wadsleyite (Mg2SiO4) [Imma, no. 74] | HSE06 | theoretical band gap 6.6 eV [experiment: Mg2SiO4 (forsterite, Pnma): band gap = 8.7 eV (300 K, normal-incidence specular reflectance)]
cubic Ba6Bi2NF [Fm-3m, no. 225] | r2SCAN+rVV10 | Fermi-level DOS projected onto Ba 5d orbitals (per eV per Ba atom) 0.87 | Fermi-level DOS projected onto Bi 6s orbitals (per eV per Bi atom) 0.015 | Fermi-level DOS projected onto Bi 6p orbitals (per eV per Bi atom) 0.087 | Fermi-level DOS projected onto N 2p orbitals (per eV per N atom) 0.012 | Fermi-level DOS projected onto F 2p orbitals (per eV per F atom) 0.013
cubic SrMgPt4 [F-43m, no. 216] | r²SCAN | total DOS at the Fermi energy calculated with SOC 0.95 per eV per atom
rhombohedral MgSnF6 [R-3, no. 148] | r²SCAN | modulus of elasticity in shear 30.9 GPa | Young's modulus 63.0 GPa | Poisson ratio 0.02 | ρ 3.99 g/cm³ | bulk modulus B 16.7 GPa | universal anisotropy index (5G_V/GR + KV/KR − 6) 3.5
tetragonal MnAl2Te4 [P-42m, no. 111] | r2SCAN+rVV10 | C11 54.1 GPa | C12 36.7 GPa | C13 25.1 GPa | C33 48.8 GPa | C44 20.9 GPa | C66 32.4 GPa
monoclinic Cs2Au2NpTe4 [C2/m, no. 12] | HSE06 | theoretical lowest direct bandgap 1.05 eV
monoclinic Ti6O11(OH)2 [C2/m, no. 12] | r²SCAN | hydrogen electric field gradient (Vzz) 3.83 ×10²¹ V/m² | H quadrupolar asymmetry parameter ηQ 0.04 | modulus of the hydrogen nuclear quadrupole coupling e²Qq/h 0.265 MHz | highest pure quadrupole resonance frequency of hydrogen 0.201 MHz
orthorhombic Mg6Sn2Ge [Immm, no. 71] | r²SCAN | distance to the convex hull 9 meV/atom | cohesive energy 2.58 eV atom⁻¹ | ρ 3.46 g/cm³ | heat of formation with spin-orbit effects included -0.282 eV atom⁻¹
monoclinic PdSO4 [C2/c, no. 15] | r²SCAN | Bader partial charge averaged over Pd sites 1.08 e | Bader partial charge averaged over S sites 4.05 e | Bader partial charge averaged over O sites -1.28 e
tetragonal SrCoGe3 [I4mm, no. 107] | r²SCAN | plasma energy 3.63 eV | root-mean-square Fermi velocity 5.02 ×10⁵ m/s | ρ0 × λ 19.3 ×10⁻¹⁶ Ω m² | minimum unscreened plasma frequency 3.24 eV | maximum Drude plasma frequency 4.29 eV | resistivity × MFP along the best axis 14.1 ×10⁻¹⁶ Ω m²
orthorhombic Ni4PdPt5 [Pmmm, no. 47] | r²SCAN | g(EF) 0.90 per eV per atom
TeOF2 [P21] | r2SCAN+rVV10 | bulk elastic modulus 29 GPa